DFT results

At the PBEsol ΔSCF on r2SCAN+rVV10 geometries level, a Cl atom (bonded to In; Cl-In 2.36 Å) of intact adsorbed InCl3 on amorphous Al2O3 with 7.2 OH groups/nm² (adsorption density 0.90 nm⁻²) (remark: its lab check passed, but had no case like this; one small patch, and a learned potential made the glass; the surface is metastable, as it has a lower form; a bond of the surface opens) shows a core-level Cl 2p3/2 binding energy (from the vacuum level of the adsorbate-free surface, calibrated to one measured line) of 202.99 eV.